Formula, Symmetry, Case, Functional, Remark, Result
B2 AlRu, "Pm-3m, cubic", molybdenum substituting for aluminum, RPBE, not checked against measurements, "diagonal component of the isotropic elastic dipole tensor, P_11 = P_22 = P_33 (positive for lattice expansion) 3.4 eV"
diamond cubic Si, -, "complex formed by a substitutional arsenic impurity and a substitutional gallium impurity, lowest-energy structure taken separately for each charge", DD-r²SCAN, -, isotropic elastic dipole in charge state 0 (positive for lattice expansion) 3.0 eV
B1 MgO, -, "platinum substituting for magnesium, lowest-energy structure taken separately for each charge", hybrid DFT (HSE06), the supercell may bias an open shell's anisotropy; not checked against measurements, isotropic elastic dipole in charge state 0 (positive for lattice expansion) 7.7 eV